Simulation summary

| Compound | Space group | System | Theory | Remark | Calculated VBM–CBM gap [eV] |
|---|---|---|---|---|---|
| Sr2AuO2Br | R-3m | - | r²SCAN50 | - | 6.77 |
| SrBe2PAs | I4mm | - | TM | - | 0.55 |
| RuAgO4 | I-4 | - | OFR2 | - | 0.00 |
| BaMg2Zn2 | I4/mmm | - | WC | - | 0.00 |
| NbCu2 | P6/mmm | on the lattice of NbAu2 | r²SCAN+rVV10 | - | 0.00 |
| Au2SiTe3 | Cmc21 | - | HSE06+D3(BJ) | - | 1.06 |
| Mg3ZnSe4 | P-43m | - | DFT (PBEsol) | - | 2.08 |
| Al4NPAs2 | Amm2 | - | r²SCANh | doubtful: the k-mesh, or the interpolation on it, may be too coarse | 0.16 |
| ZrHf2Se4Te2 | P3m1 | - | r²SCAN+D3(BJ) | - | 0.00 |
| FeIrRhGe | F-43m | - | HISS | - | 0.00 |
| V2Nb3N5 | P-6m2 | on the lattice of Ta2Nb3N5 | WC | - | 0.00 |
| Mg2Zn2Se3S | C2 | - | HSE06 hybrid DFT | - | 3.19 |
| CsCl-type RhIn | - | - | HSE03 | - | 0.00 |
| Ga4Al2P3As3 | P-4m2 | +1.5% uniaxial strain along [100] | DD-RSH-CAM | - | 1.93 |
| Sn4Ge3PbSi2 | R3m | - | HSE06 hybrid DFT | - | 0.00 |
| CsYIn2I4Br2 | P1 | -1% uniaxial strain along [001] | HSE06 hybrid DFT | - | 3.00 |